Simulation summary

Calculations on an O atom (bonded to 2 Ga and 1 Zn; 2.71 Å from the defect) at an O vacancy holding one H (charge +1; as H on metal; the missing O was bonded to 2 In and 1 Zn; nearest metals In at 2.0 Å, In at 2.1 Å, Zn at 2.2 Å, Zn at 3.1 Å and Ga at 3.2 Å) in amorphous InGaZnO4 of low density (5.24 g/cm³) with HSE06 on r2SCAN geometries (remark: such values missed their lab check; a learned potential made the glass) yield a ¹⁷O NMR quadrupolar coupling parameter C_Q of 3.99 MHz.